[PBEsol] SnTiHf₂O₈ [P2]: average distance from the Sn site to its 7 nearest neighbors = 2.245 Å